Calculations on ordered KCl₀.₅Br₀.₅ [#12] (+6.75% shear strain between [100] and [010]) with optB88-vdW yield an effective mass of electrons of 0.40 mₑ. With r²SCAN, we obtain for Mg₃Zn₂S₃Se₂ [#8] an effective mass of electrons of 0.22 mₑ. Calculations on YTaO₄ [#115] with GGA-PBEsol (remark: doubtful) yield an effective mass of electrons of 0.65 mₑ. Calculations on ordered Si₀.₂₅Ge₀.₇₅C [#215] (-1% uniaxial strain along [001]) with AM05 yield an effective mass of electrons of 0.39 mₑ. With PBE+D3(BJ), we obtain for ordered AgBr₀.₅I₀.₅ [#12] (+1.2% shear strain between [010] and [100]) an effective mass of electrons of 0.18 mₑ. With GGA-PBEsol, we obtain for H2CdGeO4 [Pm] an effective mass of electrons of 0.25 mₑ. With GGA-PBE, we obtain for InAlAs2 [Pmn21] an effective mass of electrons of 0.04 mₑ. Calculations on ilmenite CdSnO3 [R-3] with GGA-PBE yield an effective mass of electrons of 0.16 mₑ. With LDA, we obtain for Pb₂ZrTiO₆ [#25] (remark: doubtful) an effective mass of electrons of 0.86 mₑ. With mBJ, we obtain for Ga₃AlIn₂N₆ [#157] (+1.5% uniaxial strain along [1-100]) an effective mass of electrons of 0.22 mₑ. Calculations on orthorhombic SnSe [#62] with LDA (remark: doubtful) yield an effective mass of electrons of 0.17 mₑ. With GGA-PBE, we obtain for a 2D sheet of MoSeTe an effective mass of electrons of 0.61 mₑ. Calculations on CaPbTe₂ [#123] (+0.8% biaxial strain in the (001) plane) with LDA yield an effective mass of electrons of 0.12 mₑ. With r²SCAN, we obtain for ordered Ga₀.₈₇₅Al₀.₁₂₅N [#8] an effective mass of electrons of 0.20 mₑ. Calculations on GeSi₂N₄ [#9] (-2.25% biaxial strain in the (001) plane) with GLLB-SC yield an effective mass of electrons of 0.47 mₑ. With GGA-PBE, we obtain for In₂GaAl₅N₈ [#156] (-1.6% biaxial strain in the (0001) plane) an effective mass of electrons of 0.25 mₑ. Calculations on IrNbS [#31] with r²SCAN yield an effective mass of electrons of 0.60 mₑ. Calculations on ordered W₀.₇₅Mo₀.₂₅Te₂ [#25] (+3% biaxial strain in the (010) plane, other dimensions held) with GGA-PBE yield an effective mass of electrons of 0.58 mₑ. Calculations on LaAl2BO6 [R32] with GGA-PBEsol yield an effective mass of electrons of 0.45 mₑ. Calculations on Sr₂ZrTiO₆ [#25] (at 4 GPa) with WC yield an effective mass of electrons of 1.29 mₑ. With r²SCAN, we obtain for a 2D sheet of ordered GaSe₀.₅S₀.₅ (+0.5% biaxial strain in its plane) an effective mass of electrons of 0.47 mₑ. With GGA-PBE, we obtain for MgGeZnO₃ [#156] (remark: doubtful) an effective mass of electrons of 0.78 mₑ. With LDA, we obtain for delafossite InCuO2 [R-3m] (at 1.5 GPa) an effective mass of electrons of 0.50 mₑ. With GGA-PBE, we obtain for AlPb₂TaO₆ [#25] (on the lattice of ScPb2TaO6) an effective mass of electrons of 0.39 mₑ.